First-principles data

[DFT-r2SCAN] Co13Ir2 (P-1), O_i center: binding energy for single-O insertion = 0.48 eV, effective volume of one added oxygen atom = 9.2 Å3, change in total magnetization of the cell upon insertion of one O atom = 0.77 Bohr magnetons
[r2SCAN+U] Dy2FeSbO7 (Imma), O_i center (remark: 4f moments left out): binding energy for single-O insertion = -0.97 eV, effective volume of one added oxygen atom = 10.3 Å3, change in total magnetization of the cell upon insertion of one O atom = 0.00 Bohr magnetons, absolute value of the volume change upon addition of a single oxygen atom = 10.3 Å3
[DFT-r2SCAN] YRh4Ge6 (I-42m), O_i center: binding energy for single-O insertion = 1.46 eV, effective volume of one added oxygen atom = 8.3 Å3, change in total magnetization of the cell upon insertion of one O atom = 0.00 Bohr magnetons
[r2SCAN+rVV10] wurtzite MgTe, O_i center: binding energy for single-O insertion = 1.41 eV, effective volume of one added oxygen atom = 0.6 Å3, change in total magnetization of the cell upon insertion of one O atom = 0.00 Bohr magnetons
[DFT-r2SCAN] C54 TiSi2, O_i center: binding energy for single-O insertion = 1.10 eV, effective volume of one added oxygen atom = 8.8 Å3, change in total magnetization of the cell upon insertion of one O atom = 0.00 Bohr magnetons
[DFT-r2SCAN] Hf2Ti3Si4 (P21/c), interstitial O: binding energy for single-O insertion = 2.71 eV, effective volume of one added oxygen atom = 8.8 Å3, change in total magnetization of the cell upon insertion of one O atom = 0.00 Bohr magnetons
[r2SCAN+U] Fe3O2(O2)3 (R-3m), O_i center: binding energy for single-O insertion = -0.88 eV, effective volume of one added oxygen atom = 3.3 Å3, change in total magnetization of the cell upon insertion of one O atom = 2 Bohr magnetons, absolute value of the volume change upon addition of a single oxygen atom = 3.28 Å3
[r2SCAN+rVV10] ordered ZnTe0.5Se0.5 (R3m), O_i center: binding energy for single-O insertion = 0.34 eV, effective volume of one added oxygen atom = 10.7 Å3, change in total magnetization of the cell upon insertion of one O atom = 0.00 Bohr magnetons
[r2SCAN+rVV10] Cd2Zn2Te3Se (C2), interstitial O: binding energy for single-O insertion = 0.50 eV, effective volume of one added oxygen atom = 9.5 Å3, change in total magnetization of the cell upon insertion of one O atom = 0.00 Bohr magnetons
[r2SCAN+rVV10] ordered Mg0.5Cd0.5Te (P-4m2), O_i center: binding energy for single-O insertion = 1.31 eV, effective volume of one added oxygen atom = 3.0 Å3, change in total magnetization of the cell upon insertion of one O atom = 0.00 Bohr magnetons
[DFT-r2SCAN] Zr6N (P-31m), O_i center: binding energy for single-O insertion = 6.23 eV, effective volume of one added oxygen atom = 0.8 Å3, change in total magnetization of the cell upon insertion of one O atom = 0.00 Bohr magnetons
[DFT-r2SCAN] RhZn (Pm-3m), interstitial O: binding energy for single-O insertion = -0.39 eV, effective volume of one added oxygen atom = 11.2 Å3, change in total magnetization of the cell upon insertion of one O atom = 0.00 Bohr magnetons